Computed values

[DFT (LDA)] γ-P3N5 (space group Imm2), (001)-plane biaxial strain: -3.6%, cell clamped out of plane: orientationally averaged effective hole mass (harmonic average) = 1.009 m0, strain energy = 48.16 meV/atom, mean biaxial stress (tension positive) = -24.95 GPa
[rev-vdW-DF2] orthorhombic SnGeSe2 (space group Pmn21): orientationally averaged effective hole mass (harmonic average) = 0.225 m0
[PBE+D3(BJ)] hexagonal Al2SeS (space group P63mc): orientationally averaged effective hole mass (harmonic average) = 0.512 m0, GH = 19.40 GPa, Hill-averaged Young's modulus = 48.57 GPa, elastic stiffness constant C11 = 101.2 GPa, elastic stiffness constant C12 = 26.98 GPa
[DFT (LDA)] monoclinic In3AlP2As2 (space group Cm), (100) plane strained biaxially by +1.5%: orientationally averaged effective hole mass (harmonic average) = 0.089 m0, strain energy = 4.881 meV/atom, mean biaxial stress (tension positive) = 2.061 GPa